First-principles data

According to DFT-PBEsol, tetragonal As₂Cd in I4₁22 has a volume per atom of 24.7 Å³ per atom.